r2SCAN+rVV10 gives orthorhombic Li2S2O6·2H2O (Pnma) a field gradient Vzz (Li) of 0.145 ×10²¹ V/m², a field gradient's asymmetry (Li) of 0.29, a quadrupole coupling size (Li) of 0.140 MHz and a highest NQR line (Li) of 0.071 MHz. r2SCAN+rVV10 gives Rb2PbS2 (P21/c) a field gradient Vzz (Pb) of -22.4 ×10²¹ V/m² and a field gradient's asymmetry (Pb) of 0.70. r2SCAN+rVV10 predicts that tetragonal Cs5AsP4Se12 (P42/m) has a field gradient Vzz (As) of -2.60 ×10²¹ V/m², a field gradient's asymmetry (As) of 0.71, a quadrupole coupling size (As) of 19.6 MHz and a highest NQR line (As) of 10.6 MHz. r2SCAN predicts that tetragonal Pd2Be (I4/mmm) has a field gradient Vzz (Pd) of 1.20 ×10²¹ V/m², a field gradient's asymmetry (Pd) of 0.00, a quadrupole coupling size (Pd) of 19.1 MHz, a highest NQR line (Pd) of 5.72 MHz, a field gradient Vzz (Be) of -0.05 ×10²¹ V/m² and a field gradient's asymmetry (Be) of 0.00. r2SCAN gives trigonal SrMgCu2Zn2 (P-3m1) a field gradient Vzz (Zn) of 3.85 ×10²¹ V/m², a field gradient's asymmetry (Zn) of 0.00, a quadrupole coupling size (Zn) of 11.4 MHz and a highest NQR line (Zn) of 3.41 MHz. r2SCAN predicts that Hf6ZnSb2 (P-62m) has a field gradient Vzz (Zn) of -5.77 ×10²¹ V/m², a field gradient's asymmetry (Zn) of 0.00, a quadrupole coupling size (Zn) of 17.0 MHz, a highest NQR line (Zn) of 5.11 MHz, a field gradient Vzz (Sb) of 2.30 ×10²¹ V/m² and a field gradient's asymmetry (Sb) of 0.00. r2SCAN+rVV10 predicts that monoclinic K3BS3 (P21/c) has a field gradient Vzz (B) of 2.31 ×10²¹ V/m², a field gradient's asymmetry (B) of 0.07, a quadrupole coupling size (B) of 2.26 MHz and a highest NQR line (B) of 1.13 MHz. r2SCAN gives orthorhombic Y2Cu3Si (Fmmm) a field gradient Vzz (Si) of 1.36 ×10²¹ V/m² and a field gradient's asymmetry (Si) of 0.01.